* (001)-oriented polar orthorhombic ZrO2 (space group Pca2_1) between short-circuited (110)-oriented molybdenum electrodes, 8 cation planes thick, bcc Mo strained to fit the film, abrupt single-domain model, polarization counted from cubic fluorite, with 1/2 O added and 1/2 H added for each outermost cation at its top interface, polarized away from the top interface: RPBE on r2SCAN+rVV10 geometries (remark: the same calculation in HSE06 missed its lab check) Φn (P pointing away from the interface) 1.07 eV, electron SBH at the interface on the head side of the polarization vector 1.21 eV, depth of the valence-band maximum below the electrode Fermi level (P away from the interface) 2.87 eV, depth of the valence-band maximum below the electrode Fermi level (P toward the interface) 2.73 eV
* gaseous GeCl2(NEt2), name: dichloro(diethylamido)germanium: binary-encounter-Bethe (BEB) theory on G0W0 levels//ωB97X-D3(BJ) (remark: not checked against measurements) ⟨σ_ion v⟩ for Maxwellian electrons at kT_e = 2 eV 6.2e-16 m³/s, ⟨σ_ion v⟩ for Maxwellian electrons at kT_e = 3 eV 5e-15 m³/s, ⟨σ_ion v⟩ for Maxwellian electrons at kT_e = 5 eV 3.3e-14 m³/s, ⟨σ_ion v⟩ for Maxwellian electrons at kT_e = 10 eV 1.7e-13 m³/s